First-principles data

HSE06 gives VPt12Zn3 (P4/mmm) a mean density of states in a window of roughly ±0.4 eV centred on EF of 0.498 states/eV per atom.
TM gives the Ge_Al defect (site 2 of 3) in Al5Co (P-3m1) (1/20 substitution) a mean density of states in a window of roughly ±0.4 eV centred on EF of 0.495 states/eV per atom, a degree of spin polarisation around EF of -16.41 %, a total spin magnetic moment of the cell of 2.063 Bohr magnetons and a largest local spin magnetic moment μ_spin of 0.624 Bohr magnetons.
HSE12s gives Fe substituting for V (6-fold site) in V7Ni6 (R-3m) (1 in 28) a mean density of states in a window of roughly ±0.4 eV centred on EF of 0.727 states/eV per atom.
HSE06 gives Ga2Y2Mg (P4/mbm) a mean density of states in a window of roughly ±0.4 eV centred on EF of 0.565 states/eV per atom.
r2SCAN gives Au substituting for Co (next to 4 Co, 4 Pd and 4 Pt) in Co5Pt3Pd2 (P4/mmm) (10% Au) (remark: doubtful: the cells may be in different spin or electronic states, so their differences needn't come from the stated change) a mean density of states in a window of roughly ±0.4 eV centred on EF of 0.730 states/eV per atom, a degree of spin polarisation around EF of -60.16 % and a largest local spin magnetic moment μ_spin of 2.250 Bohr magnetons.
HSE06 predicts that the Ru_Ir defect in Ir2TaZr (P4/mmm) (1/16 substitution) has a mean density of states in a window of roughly ±0.4 eV centred on EF of 0.466 states/eV per atom.
HSEsol predicts that Al4ZnNi2Hf (I4/mmm) has a mean density of states in a window of roughly ±0.4 eV centred on EF of 0.291 states/eV per atom.
HSE06 predicts that the Tl_Al defect in Al4Ga4Fe4Sc (I4/mmm) (25% Tl doping) has a mean density of states in a window of roughly ±0.4 eV centred on EF of 0.316 states/eV per atom, a degree of spin polarisation around EF of -27.87 %, a total spin magnetic moment of the cell of 9.444 Bohr magnetons and a largest local spin magnetic moment μ_spin of 2.659 Bohr magnetons.
PBEsol predicts that a Rb atom occupying a K lattice site in cubic RuScK2O6 (Fm-3m, No. 225) (1 out of 8) has a mean density of states in a window of roughly ±0.4 eV centred on EF of 0.393 states/eV per atom.
r2SCAN gives C substituting for O (site 1 of 3) in Sr2Cu3O5 (Cmmm) (20% C) a mean density of states in a window of roughly ±0.4 eV centred on EF of 0.274 states/eV per atom.
BLYP gives CuPd3Ba8 (R-3m) a mean density of states in a window of roughly ±0.4 eV centred on EF of 0.584 states/eV per atom.
r²SCAN+rVV10 predicts that the Pb_In defect in SnIn2Zr5 (I4/mcm) (1/8 substitution) has a mean density of states in a window of roughly ±0.4 eV centred on EF of 1.024 states/eV per atom.